First-principles data

compound	symmetry	case	functional	remark	result	measured
Si4GeC3	Cmm2, No. 35	Bi-for-Ge substitution, under -3% of biaxial strain in the (110) plane (on the ordered crystal's own axes), 1 in 4	DFT (PBE)	doubtful	N(E) within ~0.4 eV of EF 0.132 states/eV per atom	-
AlGa2F9	P-3m1, No. 164	-	SevenNet-0 (machine-learned potential)	-	formation energy -2.9 eV per atom	-
VNbN2	P-6m2	(11-20) surface, 4.3 Å film	DFT (PBEsol)	-	N(E) within ~0.2 eV of EF 0.869 states/eV per atom	-
Mg2ZnO3	P-3m1, No. 164	S-for-O substitution (next to 6 Mg), 1 in 27	DFT (PBE)	-	unit-cell parameter a 3.064 angstrom; c-axis length 7.462 angstrom; ⟨d⟩ from the doped site to its 6 NNs 2.327 angstrom; relative change in volume per atom 3.159 %	-
BaCoNiAs2	I-4m2, No. 119	(100) slab, 5.9 Å film	DFT-LDA	-	electron work function 3.1 eV	-
ordered In0.5Ga0.5S	Pmn2_1, No. 31	neutral missing In atom, 32-atom cell, from the pure elements	DFT-LDA	doubtful: it includes the strain energy of another functional's geometry	E_f 3.4 eV	-
CdZnSSe	Pmc2_1, No. 26	-	PET-MAD-S 1.6+D3(BJ) (machine-learned potential)	-	formation energy -0.9 eV per atom	-
ordered CdTe0.25S0.75	P-43m, No. 215	-	PBEsol+D3(BJ)	doubtful: it includes the strain energy of another functional's geometry	alloy formation enthalpy from the F-43m parent compounds CdS and CdTe 29.53 meV atom⁻¹	-
InBP2	P3m1, No. 156	-	DFT (PBE)	-	N(E) within ~0.2 eV of EF 0.120 states/eV per atom	-
Ta2NbPC2	Pm, No. 6	-	WC	-	N(E) within ~0.4 eV of EF 0.558 states/eV per atom	-
Hf2CO	R-3m, No. 166	(10-10) slab, 4.7 Å film	DFT (PBE)	-	average nearest-neighbor distance 2.129 angstrom; distance between the top and bottom atomic planes of the slab 4.420 angstrom; shortest interatomic contact 1.977 angstrom	-
ordered Hf0.5Zr0.5O2	P2_1/m, No. 11	(010) slab, 7.1 Å film	PW91	-	ionization potential 5.9 eV	-
Ni2B (dinickel boride)	I4/mcm, No. 140	neutral H in an interstitial position, 24-atom cell, B-rich	PW91	doubtful: it includes the strain energy of another functional's geometry	E_f 0.3 eV	-
ordered NbS0.5Se1.5	P3m1, No. 156	neutral missing Se atom (site 1 of 3), 24-atom cell, from the pure elements	PBE+D3(BJ)	-	E_f 2.5 eV	-
Hf3SnSi2Ge2O16	Pmm2, No. 25	-	HSE06@PBE	-	computed Eg 3.6 eV	-
WC (tungsten monocarbide)	P6_3mc, No. 186	(10-10) slab, 10.8 Å film	DFT (r2SCAN)	-	N(E) within ~0.2 eV of EF 0.309 states/eV per atom	-
CuO (copper(II) oxide)	P4_2/mmc, No. 131	-	DFT (PBE)	-	N(E) within ~0.2 eV of EF 0.554 states/eV per atom; average Fermi velocity 2.985 10⁵ m/s	-
Hg4TiGeSe8	C2, No. 5	-	PBE0	-	computed Eg 2.2 eV	-
ferroelectric LiNbO3	R3c	(11-20) surface, 7.7 Å film	PBE0@PBE	-	computed Eg 5.5 eV	bulk LiNbO3 (trigonal, R3c): band gap 4.2 eV (single crystal)
ScGeSbTe4	R3m, No. 160	atomically thin sheet, 1 layer	rev-vdW-DF2	doubtful	EA 4.6 eV	-
TiGa3	Pm-3m, No. 221	(111) slab, 6.8 Å film	DFT (r2SCAN)	-	surface energy γ 0.7 J m-2	-
SnPbSSe	-	atomically thin sheet	DFT (r2SCAN)	-	EA 2.9 eV	-
In3Al2As3Sb2	Cm, No. 8	-	DFT (PBE)	-	computed electronic gap between occupied and empty levels 0.000 eV	-
NbCoTe2	P2_1/c, No. 14	-	DFT (r2SCAN)	-	N(E) within ~0.4 eV of EF 0.772 states/eV per atom	-